r2SCAN+rVV10 predicts that cubic SrSe(100) on cubic La₂O₃(110) has a work per unit area to separate the interface into two free surfaces of 0.666 J/m², a shortest nearest-neighbour distance across the interface of 2.40 Å and an interfacial dipole energy of 1.31 eV.

r2SCAN+rVV10 gives tetragonal ZrSiO₄(100) on tetragonal InGaSb₂(001) [zincblende (100)] a work per unit area to separate the interface into two free surfaces of 0.738 J/m², a shortest nearest-neighbour distance across the interface of 2.10 Å and an interfacial dipole energy of -0.780 eV.

r2SCAN+rVV10 gives I4/mmm SnF4(001) on Fm-3m SrF2(111) a work per unit area to separate the interface into two free surfaces of 0.142 J/m², a shortest nearest-neighbour distance across the interface of 2.56 Å and an interfacial dipole energy of -0.0215 eV.

r2SCAN+rVV10 gives cubic TiN(100) on tetragonal ZnIn₂Se₄(100) (remark: this method failed a lab check: work of separation) a work per unit area to separate the interface into two free surfaces of 0.823 J/m².

r2SCAN+rVV10 predicts that hexagonal Mg(101̄0) on tetragonal Ti₅Se₄(100), lattice match 3 has a work per unit area to separate the interface into two free surfaces of 0.595 J/m², a shortest nearest-neighbour distance across the interface of 2.56 Å and a Φ(film) − Φ(substrate) of 0.147 eV.

r2SCAN+rVV10 predicts that P21/m ZrTe3(001) on R-3c AlF3(11-20) (remark: this method failed a lab check: work of separation) has a work per unit area to separate the interface into two free surfaces of 0.231 J/m².

r2SCAN+rVV10 gives cubic NiSi₂(111) on hexagonal WSe₂(0001) (remark: this method failed a lab check: work of separation) a work per unit area to separate the interface into two free surfaces of 0.378 J/m².

r2SCAN+rVV10 predicts that P4/nmm ZrSiS(001) on Fm-3m Ni(100) has a work per unit area to separate the interface into two free surfaces of 2.47 J/m², a shortest nearest-neighbour distance across the interface of 2.28 Å and a Φ(film) − Φ(substrate) of -0.278 eV.

r2SCAN+rVV10 predicts that tetragonal CaMoO₄(001) on tetragonal AgYTe₂(001) has a work per unit area to separate the interface into two free surfaces of 0.565 J/m², a shortest nearest-neighbour distance across the interface of 2.42 Å and an interfacial dipole energy of -0.840 eV.

r2SCAN+rVV10 predicts that hexagonal Ti₂AlC(0001) on cubic NbIr₃(111) has a work per unit area to separate the interface into two free surfaces of 5.46 J/m², a shortest nearest-neighbour distance across the interface of 2.49 Å and a Φ(film) − Φ(substrate) of -0.762 eV.

r2SCAN+rVV10 predicts that hexagonal HfB₂(112̄0) on cubic Cu(100), lattice match 4 has a work per unit area to separate the interface into two free surfaces of 3.83 J/m², a shortest nearest-neighbour distance across the interface of 2.13 Å and a Φ(film) − Φ(substrate) of -0.223 eV.

r2SCAN+rVV10 gives 6H SiC(0001)B on cubic Cu₂O(111) a work per unit area to separate the interface into two free surfaces of 2.55 J/m², a shortest nearest-neighbour distance across the interface of 1.67 Å and an interfacial dipole energy of -0.0812 eV.

r2SCAN+rVV10 gives polar orthorhombic hafnia-structured ZrO₂(100) with a Bi(0001) overlayer (remark: this method failed a lab check: a work of adhesion's change between two substrates) a reversible work per unit area to separate the interface into two free surfaces of 0.400 J/m², an effective work of adhesion min(W_sep, 2γ_metal) of 0.396 J/m² and a wetting angle of 74.1 deg.

r2SCAN+rVV10 gives SnO₂(101) with an Ag(111) overlayer (remark: this method failed a lab check: a work of adhesion's change between two substrates) a reversible work per unit area to separate the interface into two free surfaces of 1.27 J/m², an effective work of adhesion min(W_sep, 2γ_metal) of 1.27 J/m² and a wetting angle of 88.6 deg.

r2SCAN+rVV10 gives hexagonal WSe₂(0001) on tetragonal PrOCl(001) a work per unit area to separate the interface into two free surfaces of 0.247 J/m², a shortest nearest-neighbour distance across the interface of 3.56 Å and an interfacial dipole energy of -0.000788 eV.

r2SCAN+rVV10 gives cubic BeTe(110) on cubic Si(100), lattice match 4 a work per unit area to separate the interface into two free surfaces of 1.18 J/m², a shortest nearest-neighbour distance across the interface of 2.21 Å and an interfacial dipole energy of -0.448 eV.

r2SCAN+rVV10 gives tetragonal PbTiO₃(210) on tetragonal Cu₂CdSiTe₄(001) a work per unit area to separate the interface into two free surfaces of 0.801 J/m², a shortest nearest-neighbour distance across the interface of 1.87 Å and an interfacial dipole energy of -0.0869 eV.

r2SCAN+rVV10 predicts that Fm-3m Au(110) on Ibam Ba2ZnSb2(010), fit 2 (remark: this method failed a lab check: work of separation) has a work per unit area to separate the interface into two free surfaces of 1.43 J/m².

r2SCAN+rVV10 gives hexagonal Tm(0001) on orthorhombic Ca₃SiO(110) (remark: this method failed a lab check: work of separation) a work per unit area to separate the interface into two free surfaces of 1.25 J/m².

r2SCAN+rVV10 predicts that R-3m BaGeF6(11-20) on P42/mnm MgF2(100) has a work per unit area to separate the interface into two free surfaces of 0.350 J/m², a shortest nearest-neighbour distance across the interface of 2.16 Å and an interfacial dipole energy of -0.529 eV.

r2SCAN+rVV10 predicts that tetragonal TaRu(101) on hexagonal TaSi₂(101̄1) has a work per unit area to separate the interface into two free surfaces of 4.27 J/m², a shortest nearest-neighbour distance across the interface of 2.36 Å and a Φ(film) − Φ(substrate) of -0.0877 eV.

r2SCAN+rVV10 predicts that cubic YRh₂(110) on cubic GeTe(110) (remark: this method failed a lab check: work of separation) has a work per unit area to separate the interface into two free surfaces of 2.55 J/m².

r2SCAN+rVV10 predicts that orthorhombic Zr₂Se(100) on tetragonal SrBr₂(110) (remark: this method failed a lab check: work of separation) has a work per unit area to separate the interface into two free surfaces of 0.639 J/m².

r2SCAN+rVV10 predicts that Pnma BaCl2(100) on F-43m ZnTe(110) has a work per unit area to separate the interface into two free surfaces of 0.397 J/m², a shortest nearest-neighbour distance across the interface of 2.41 Å and an interfacial dipole energy of -0.368 eV.